{"compound": "orthorhombic MgPdIr2O6", "space_group": "Cmmm, No. 65", "method": "r2SCAN meta-GGA", "average partial charge on magnesium by Bader partitioning [e]": 1.77, "average partial charge on palladium by Bader partitioning [e]": 0.98, "average partial charge on iridium by Bader partitioning [e]": 1.76, "average partial charge on oxygen by Bader partitioning [e]": -1.05}
{"compound": "Ca2Ir3O9", "space_group": "Im-3", "method": "r2SCAN meta-GGA", "average partial charge on calcium by Bader partitioning [e]": 1.67, "average partial charge on iridium by Bader partitioning [e]": 1.91, "average partial charge on oxygen by Bader partitioning [e]": -1.01}
{"compound": "hexagonal Y8RuAl3", "space_group": "P63mc, No. 186", "method": "r2SCAN meta-GGA", "average partial charge on yttrium by Bader partitioning [e]": 1.27, "average partial charge on ruthenium by Bader partitioning [e]": -3.23, "average partial charge on aluminum by Bader partitioning [e]": -2.32}
{"compound": "tetragonal La2RhPd4Sb3", "space_group": "P-4m2, No. 115", "method": "r2SCAN meta-GGA", "average partial charge on lanthanum by Bader partitioning [e]": 1.61, "average partial charge on rhodium by Bader partitioning [e]": -0.48, "average partial charge on palladium by Bader partitioning [e]": -0.64, "average partial charge on antimony by Bader partitioning [e]": -0.07}
{"compound": "triclinic BaYCo2O5", "space_group": "P1, No. 1", "method": "r2SCAN+U", "average partial charge on barium by Bader partitioning [e]": 1.57, "average partial charge on yttrium by Bader partitioning [e]": 2.25, "average partial charge on cobalt by Bader partitioning [e]": 1.42, "average partial charge on oxygen by Bader partitioning [e]": -1.33}
{"compound": "orthorhombic CrNiRhIr", "space_group": "Pmm2, No. 25", "method": "r2SCAN meta-GGA", "average partial charge on chromium by Bader partitioning [e]": 0.99, "average partial charge on nickel by Bader partitioning [e]": 0.18, "average partial charge on rhodium by Bader partitioning [e]": -0.45, "average partial charge on iridium by Bader partitioning [e]": -0.71}
{"compound": "tetragonal Ba5Sn2Sb", "space_group": "I4/mcm, No. 140", "method": "r2SCAN meta-GGA", "average partial charge on barium by Bader partitioning [e]": 1.12, "average partial charge on tin by Bader partitioning [e]": -1.70, "average partial charge on antimony by Bader partitioning [e]": -2.00}
{"compound": "tetragonal LaMgRhSn2", "space_group": "P4/nmm, No. 129", "method": "r2SCAN meta-GGA", "average partial charge on lanthanum by Bader partitioning [e]": 1.55, "average partial charge on magnesium by Bader partitioning [e]": 1.43, "average partial charge on rhodium by Bader partitioning [e]": -1.15, "average partial charge on tin by Bader partitioning [e]": -0.91}
{"compound": "cubic Nb3Zn3N", "space_group": "Fd-3m, No. 227", "method": "r2SCAN meta-GGA", "average partial charge on niobium by Bader partitioning [e]": 0.99, "average partial charge on zinc by Bader partitioning [e]": -0.39, "average partial charge on nitrogen by Bader partitioning [e]": -1.81}
{"compound": "La3MgNi3", "space_group": "Cmcm", "method": "r2SCAN meta-GGA", "average partial charge on lanthanum by Bader partitioning [e]": 1.05, "average partial charge on magnesium by Bader partitioning [e]": 1.19, "average partial charge on nickel by Bader partitioning [e]": -1.44}
{"compound": "orthorhombic RbI2Br", "space_group": "Pnma, No. 62", "method": "r2SCAN+rVV10", "average partial charge on rubidium by Bader partitioning [e]": 0.85, "average partial charge on iodine by Bader partitioning [e]": -0.12, "average partial charge on bromine by Bader partitioning [e]": -0.60}
{"compound": "tetragonal Pd5CuZn4", "space_group": "P4/mmm, No. 123", "method": "r2SCAN meta-GGA", "average partial charge on palladium by Bader partitioning [e]": -0.43, "average partial charge on copper by Bader partitioning [e]": 0.21, "average partial charge on zinc by Bader partitioning [e]": 0.49}